| compound | symmetry | case | theory | energy of formation [eV] |
|---|---|---|---|---|
| VS2N3Br2 | P-1 | neutral N vacancy (site 1 of 3), 32-atom cell, from the pure elements | rVV10 | -0.4 |